Computed values

According to r2SCAN+rVV10, In2ZrBr6 (P4/mnc) has a computed band gap of 2.34 eV.